First-principles data

Formula	Space group	Case	Functional	Remark	Result
Au$_5$Pt$_4$	I4/mmm	-	SG4	-	DOS within ~0.2 eV of E$_F$ 0.780 states/eV per atom
SnIn$_5$ (10-10)	R32	8.2 Å film	r2SCAN meta-GGA	doubtful	DOS within ~0.2 eV of E$_F$ 0.456 states/eV per atom
SnCoHf$_2$	P2$_1$/m	-	SG4	-	DOS within ~0.2 eV of E$_F$ 0.834 states/eV per atom
Ag8In	I4/mmm	-	GGA-PBEsol	-	DOS within ~0.2 eV of E$_F$ 0.275 states/eV per atom
Ti2Nb2CN3	P4mm	(110) surface, 6.5 Å film	GGA-PBEsol	-	DOS within ~0.2 eV of E$_F$ 0.455 states/eV per atom
Ga$_2$ZnAu$_2$La (11-20)	P-3m1	6.6 Å film	HSE06 hybrid DFT	-	DOS within ~0.2 eV of E$_F$ 0.560 states/eV per atom
ZnCaBa (110)	P4/nmm	5.4 Å film	HSE06 hybrid DFT	-	DOS within ~0.2 eV of E$_F$ 0.866 states/eV per atom
ZrAu3	Pmmn	(100) surface, 9.6 Å film	r2SCAN+SOC	-	DOS within ~0.2 eV of E$_F$ 0.619 states/eV per atom
TiNbMo4	Cmmm	(010) surface, 14.3 Å film	HSE06 hybrid DFT	doubtful	DOS within ~0.2 eV of E$_F$ 0.912 states/eV per atom
TaTiB$_3$ (001)	Cmcm	10.7 Å film	HSE03	-	DOS within ~0.2 eV of E$_F$ 0.260 states/eV per atom
NiAs-type titanium monosulphide (11-20)	-	4.8 Å film	mBEEF	-	DOS within ~0.2 eV of E$_F$ 0.822 states/eV per atom
BaGa3Al	-	(100) film, about 11 Å thick, with Sn for the outermost Al	GGA-PBEsol	doubtful	DOS within ~0.2 eV of E$_F$ 0.414 states/eV per atom
HfS₂Se₂Ta	P2/m	isolated sheet, 2 layers	r2SCAN+D3(BJ)	-	DOS within ~0.2 eV of E$_F$ 0.356 states/eV per atom
Ag$_8$P	I4/mmm	-	r2SCAN meta-GGA	-	DOS within ~0.2 eV of E$_F$ 0.264 states/eV per atom
Y3CuAl3Si2	P-62m	(10-10) surface, 17.8 Å film	DFT-LDA	-	DOS within ~0.2 eV of E$_F$ 0.452 states/eV per atom
PtIr$_3$	I4/mmm	-	r2SCAN meta-GGA	-	DOS within ~0.2 eV of E$_F$ 1.020 states/eV per atom; average electron speed at the Fermi level 5.009 10⁵ m/s
TiSc$_2$B$_6$ (10-10)	P6/mmm	4.6 Å film	TM	-	DOS within ~0.2 eV of E$_F$ 0.385 states/eV per atom
TcSr$_2$O$_4$	I4/mmm	-	r2SCAN meta-GGA	-	DOS within ~0.2 eV of E$_F$ 0.308 states/eV per atom
YLaBC$_2$	I4mm	-	HSE12	-	DOS within ~0.2 eV of E$_F$ 0.235 states/eV per atom
Zn$_3$CuSr (100)	Cmcm	9.0 Å film	HSE06 hybrid DFT	-	DOS within ~0.2 eV of E$_F$ 0.453 states/eV per atom
InZr$_5$ (010)	Cmmm	13.6 Å film	DFT-LDA	-	DOS within ~0.2 eV of E$_F$ 1.473 states/eV per atom
SnNi$_2$Sb (001)	Pmmn	13.5 Å film	MS1	-	DOS within ~0.2 eV of E$_F$ 0.563 states/eV per atom
Mn$_4$CaGe$_6$ (001)	I-42m	13.1 Å film	GGA-PBEsol	-	DOS within ~0.2 eV of E$_F$ 0.499 states/eV per atom; spin polarisation in the vicinity of the Fermi level -51.47 %; largest local spin magnetic moment μ$_{spin}$ 2.238 μ_B
Mo$_7$Ta (10-10)	R-3m	3.9 Å film	HSE12s	-	DOS within ~0.2 eV of E$_F$ 0.637 states/eV per atom